- Cs4RhO4 (cesium rhodium oxide) (C2/m, no. 12), (010) facet, 6.6 Å thick film: r2SCAN+D3(BJ)-ATM electron affinity (EA) 0.66 eV
- sudovikovite (PtSe2), lutetium on the platinum site, site fraction 1/9: LDA density of states within about 0.4 eV of the Fermi energy 0.260 states/eV per atom
- intermetallic Ru3RhPt2 (P3m1, no. 156): r2SCAN+D3(BJ) density of states within about 0.2 eV of the Fermi energy 1.023 states/eV per atom
- RbCaF3 (rubidium calcium fluoride) (P4/mbm, no. 127), (101) facet, 14.5 Å thick film: HSE06 ionization potential (IP) 8.90 eV
- Cs2PdH2 (cesium palladium hydride) (Pnnm, no. 58), (001) facet, 10.8 Å thick film: r2SCAN surface energy per unit area 0.19 J m-2
- intermetallic Ti2Ag3 (P4/nmm, no. 129), (100) facet, 10.0 Å thick film: PBEsol vacuum work function 3.94 eV
- intermetallic HfPdCuIn (F-43m, no. 216), (110) facet, 9.1 Å thick film: HSE06 (remark: doubtful: it includes the strain energy of another functional's geometry) surface energy per unit area 1.64 J m-2
- NiMg2SO3 (Amm2, no. 38): PBEsol+U (remark: doubtful: it includes the strain energy of another functional's geometry) ΔH_mix relative to Mg2NiO4 (Cmmm) and Mg2NiS4 (Cmmm) -20.89 meV/atom
- Na2MnTiS4 (sodium manganese titanium sulfide) (P2/m, no. 10): PBEsol density of states within about 0.4 eV of the Fermi energy 0.435 states/eV per atom, maximum site-projected spin moment 3.798 μ_B
- MoSSe (Pmmn, no. 59), free-standing 2D crystal, 1-layer: rVV10 energy of cleavage 0.45 J m-2
- intermetallic Ca2Pt2Cd, thin film exposing the (010) face, ≈9 Å thick, Pt → Pd substitution at the outermost Pt sites: PBEsol vacuum work function 3.36 eV
- TaNbO4 (tantalum niobium oxide) (I41, no. 80), neutral oxygen-site vacancy (site 2 of 4), supercell of 24 atoms: DD-r2SCANH+SOC calculated maximum bandgap in the neighbourhood of the Fermi energy 0.889 eV, calculated occupied-unoccupied gap 0.889 eV